Computed values

HgZn2Se2Te (P3m1, trigonal) was studied in r²SCAN+rVV10, where its formation energy per atom equals -0.5 eV/atom.
The Se_O defect (site 2 of 4) in Cu3V2O8 (P2_1/c, monoclinic) (substitution level 1/16) was studied in DFT-PBEsol (remark: not the ground state), where its density of states N(E) averaged over approximately EF ± 0.4 eV equals 0.321 states/eV per atom, its spin polarisation of the electronic states near the Fermi level equals -33.44 %, its net spin magnetisation per cell equals 1.996 μB and its largest single-site spin moment (m_max) equals 0.520 μB.
Within SevenNet-l3i5 (machine-learned potential), Ta5Nb2 (I4/mmm, tetragonal) is found to have an incompressibility of 192 GPa.
Within DFT-r2SCAN, Ni2AgIn (P-3m1, trigonal) is found to have a formation energy per atom of 0.1 eV/atom.
A free-standing 2D crystal of InSeF (C2/m, monoclinic) (2 layers thick) was studied in r²SCAN+rVV10, where its EA equals 4.4 eV.
The B_i^{0} defect in CoPd8 (I4/mmm, tetragonal) (27-atom simulation cell) was studied in rMS-RPBEl (remark: doubtful), where its spin polarisation of the electronic states near the Fermi level equals -23.65 % and its net spin magnetisation per cell equals 11.64 μB.
Within DFT-HSE06, LiInW2O8 (C2/c, monoclinic) is found to have a computed maximum gap around the Fermi energy of 4.731 eV and a computed electronic gap between occupied and empty levels of 4.731 eV.
Within r²SCAN+rVV10, Na3Ag3Mn3Te5S (P31m, trigonal) (intermediate pair) (remark: not the ground state) is found to have a computed maximum gap around the Fermi energy of 0.694 eV and a computed electronic gap between occupied and empty levels of 0.694 eV.
Within DFT-PBEsol, the Fe_Ag defect in orthorhombic AgCNS (substitution level 1/8) is found to have a net spin magnetisation per cell of 3 μB and a largest single-site spin moment (m_max) of 2.340 μB.
Within r²SCAN+rVV10, Pb4Sn4Te5Se3 (Cm, monoclinic) is found to have a harmonic mean of the directional hole effective masses of 0.228 m₀.
S substituting for Se (site 2 of 4) in 6R-TaSe2 (R3m) (1 in 16) was studied in r²SCAN+D3(BJ), where its density of states N(E) averaged over approximately EF ± 0.4 eV equals 0.489 states/eV per atom.
Within HSE03, Mn3BeSe4 (P-43m) (remark: not the ground state) is found to have a magnetization M of 1.9 Bohr magnetons per atom.